First-principles data

H elimination from AlH3(N(CH3)3)* on Mo(110) precovered by 14.3 Al/nm², yielding AlH2(N(CH3)3)* + H*, in-plane cell area 1.12 nm² by optB88-vdW//rev-vdW-DF2 (remark: the same calculation in rev-vdW-DF2 missed its lab check on clean surfaces' barriers) -> activation barrier from the adsorbed reactant 0.31 eV, energy of the transition state relative to the gas-phase reactant -1.33 eV, energy of the transition state less that on the clean surface, both relative to the gas 2.00 eV
reaction Si2H6* → 2 SiH3* on Ru/Si-terminated CsCl-type RuSi(110) precovered with 3.1 PF3 per nm², in-plane cell area 0.97 nm² by RPBE//rev-vdW-DF2 (remark: an adsorbate has partly split; it may split as it lands; the barrier may be too low, as DFT didn't follow the whole path) -> activation barrier from the adsorbed reactant 0.90 eV
reaction Ru(dmpd)2* → Ru(CH3C(CH)CHC(CH2)CH3)(dmpd)* + H* on Ru(0001) precovered with 3.8 NH per nm², 1.59 nm² cell, dmpd: 2,4-dimethylpentadienyl by optB88-vdW//rev-vdW-DF2 (remark: the same calculation in rev-vdW-DF2 missed its lab check on clean surfaces' barriers) -> activation barrier from the adsorbed reactant 0.23 eV, energy of the transition state less that on the clean surface, both relative to the gas 0.62 eV
Cl loss from adsorbed Al(CH3)2Cl to give Al(CH3)2* and Cl* on the Al/Ni termination of NiAl(110) after preadsorption of 8.5 CO/nm², in-plane cell area 0.94 nm² by optB88-vdW//rev-vdW-DF2 (remark: the same calculation in rev-vdW-DF2 missed its lab check on clean surfaces' barriers; the saddle has no imaginary mode on a rigid slab) -> activation barrier from the adsorbed reactant 0.34 eV
dissociation of adsorbed CH3C(O)2CHC(CH2)O into adsorbed CH3C(O)2CHC(CH)O and H on Rh(100) by optB88-vdW//rev-vdW-DF2 (remark: the same calculation in rev-vdW-DF2 missed its lab check) -> activation barrier from the adsorbed reactant 0.89 eV
the reaction Ru(acac)2* → Ru(CH3C(O)CHC(CH2)O)(acac)* + H* on Al/Ru-terminated RuAl(110), acac: acetylacetonate by r2SCAN+rVV10//rev-vdW-DF2 (remark: the same calculation in rev-vdW-DF2 missed its lab check; the slab's lower magnetic state isn't used) -> activation barrier from the adsorbed reactant 0.60 eV
the reaction SiI3CH3* → SiI2CH3* + I* on Mo/Si-terminated tetragonal MoSi2(110) by r2SCAN+rVV10//rev-vdW-DF2 (remark: the same calculation in rev-vdW-DF2 missed its lab check; the saddle has no imaginary mode on a rigid slab; the barrier may be too low, as DFT didn't follow the whole path; an earlier saddle may be higher) -> activation barrier from the adsorbed reactant 0.30 eV, energy of the transition state relative to the gas-phase reactant -2.51 eV
reaction HfH(NH2)CpCl2* → HfH(NH2)Cl2* + (Cp)* on Hf/N-terminated HfN(100) by r2SCAN+rVV10//rev-vdW-DF2 (remark: the same calculation in rev-vdW-DF2 missed its lab check) -> activation barrier from the adsorbed reactant 0.85 eV
the reaction Si(CH3)2(N(C(CH3)(NCH(CH3)2))(CH(CH3)2))* → iPr-amd* + Si(CH3)2* on Co(0001), iPr-amd: N,N'-diisopropylacetamidinate by rev-vdW-DF2 (remark: this method missed its lab check) -> activation barrier from the adsorbed reactant 0.67 eV
surface reaction Si2Cl6(a) → 2 SiCl3(a) on Si-terminated Mo3Si (110) precovered with 5.9 Br per square nanometre, in-plane cell area 1.35 nm² by rev-vdW-DF2 (remark: this method missed its lab check on clean surfaces' barriers; the layer rearranges into a higher form than its reference, and a lower one may exist; a lower path may have been missed; further bonds break past the saddle) -> activation barrier from the adsorbed reactant 2.35 eV, energy of the transition state relative to the gas-phase reactant 1.94 eV
reaction Zr(C2H5)CpCl2* → Zr(C2H4)CpCl2* + H* on Al-terminated D023-ZrAl3(110) by RPBE//rev-vdW-DF2 (remark: a bond is so stretched that an adsorbate may be little more than its pieces; the barrier may be too low, as DFT didn't follow the whole path; the barrier may be far too high, as the path may not begin at the reactant's lowest pose) -> activation barrier from the adsorbed reactant 0.97 eV
dissociation of adsorbed MoOI2 into MoOI* and I* on Si-terminated Mo5Si3(110) by rev-vdW-DF2 (remark: this method missed its lab check; the barrier may be too low, as DFT didn't follow the whole path) -> activation barrier from the adsorbed reactant 1.02 eV
splitting of surface-bound CH3CH(CH2)NC(CH2)NCH(CH3)CH3 into surface-bound CH3CH(CH3)NC(CH2)NCH(CH2)CH2 and one hydrogen adatom on the nickel/silicon-terminated (010) face of NiSi (b the shortest axis, c the longest) by r2SCAN+rVV10//rev-vdW-DF2 (remark: the same calculation in rev-vdW-DF2 missed its lab check; the surface itself rearranges) -> activation barrier from the adsorbed reactant 1.03 eV
CHC(C)NH* → CHC(C)N* + H* on Co/Si-terminated CoSi2(110) by optB88-vdW//rev-vdW-DF2 (remark: the same calculation in rev-vdW-DF2 missed its lab check) -> activation barrier from the adsorbed reactant 1.03 eV
Ir(100) surface step *Ir(acac)2 → *Ir(CH3C(O)CHC(CH2)O)(acac) + *H, acac: acetylacetonate by RPBE//rev-vdW-DF2 (remark: the barrier may be far too high, as the path may not begin at the reactant's lowest pose) -> activation barrier from the adsorbed reactant 1.13 eV
reaction AlH3(N(CH3)3)* → AlH3* + N(CH3)3* on Al/Ir-terminated IrAl(110) precovered with 6.8 Cl per nm², in-plane cell area 1.02 nm² by rev-vdW-DF2 (remark: this method missed its lab check on clean surfaces' barriers; it may split as it lands) -> activation barrier from the adsorbed reactant 0.89 eV